formula  case  method  remark  result
unsupported 10-cation-layer slab model of the (01-12) surface of α-Al2O3 (corundum, R-3c)  orientation given in the axes of a 4.8 × 4.8 × 13.0 Å cell, both faces clean  one-shot HSE06 on r²SCAN+rVV10 orbitals and geometries  not checked against measurements; the k-mesh can miss a band edge  energy from the valence band maximum to the vacuum level (average of both surfaces) 7.47 eV; electron affinity averaged over both surfaces 1.61 eV; computed E_gap (counting any surface states) 5.86 eV
antipolar o-HfO2 (100) film (Pbca, freestanding, 6 cation layers thick)  H2O adsorbed on both surfaces at 1 per 26 Å² each, indexed to lattice parameters 10.0, 5.2 and 5.0 Å  HSE06 on r²SCAN+rVV10 geometries  this method missed its lab check; sensitive to the arrangement of H; the k-mesh can miss a band edge  mean bulk-based ionization potential (IP) of the top and bottom surfaces 7.87 eV